Computed values

Cm2CoB3 (P6/mmm) by r²SCAN -> calculated band gap 0.00 eV
CsAgMoS4 (P4/n, no. 85) by HSE -> calculated band gap 1.99 eV
YCu (Pm-3m, no. 221) by r²SCAN -> calculated band gap 0.00 eV; vs measured: band gap = 0 eV (B2 (CsCl type), a metal, no gap)
GeTeS4 (Pbca) by r2SCAN+rVV10 -> calculated band gap 2.06 eV
CaHg2F6 (P-31m, no. 162) by HSE -> calculated band gap 3.94 eV
Sr2VO4F (Pbcm) by r²SCAN -> calculated band gap 4.34 eV
Bi2MgHfO8 (Imm2, no. 44) by G0W0 with spin-orbit coupling -> calculated band gap 1.45 eV
CaZn2F6 (P-31m) by HSE -> calculated band gap 7.25 eV
VSi2P4 (R3m, no. 160) by r²SCAN -> calculated band gap 0.14 eV
Cu2FeSc2O6 (P2/m, no. 10) by r2SCAN+U -> calculated band gap 1.60 eV
Cs8In6Si7O26 (Cm, no. 8) by r2SCANh -> calculated band gap 2.73 eV
KNbMoO6 (P4bm, no. 100) by HSE06 with spin-orbit coupling -> calculated band gap 1.71 eV